{"compound": "Cu2BaSi", "space_group": "Pmmn", "method": "r²SCAN", "product of resistivity and electron mean free path along the least favourable axis [×10⁻¹⁶ Ω m²]": 59.4}
{"compound": "U2YRb3S6", "space_group": "C2/m", "method": "HSE06", "calculated energy gap [eV]": 0.72}
{"compound": "AgInHfTe3", "space_group": "P21/m", "method": "r²SCAN+rVV10", "mean Bader charge on silver atoms [e]": 0.02, "mean Bader charge on indium atoms [e]": 0.58, "mean Bader charge on hafnium atoms [e]": 1.81, "mean Bader charge on tellurium atoms [e]": -0.81}
{"compound": "Zr3Rh2PdZn2Al", "space_group": "Amm2", "method": "r²SCAN", "zz component of the Rh electric-field-gradient tensor in its principal axis system [×10²¹ V/m²]": 14.5, "ηQ(Rh)": 0.16, "zz component of the Pd electric-field-gradient tensor in its principal axis system [×10²¹ V/m²]": 4.79, "ηQ(Pd)": 0.71, "unsigned quadrupole coupling constant (QCC) of Pd [MHz]": 76.5, "highest pure quadrupole resonance frequency of palladium [MHz]": 21.2}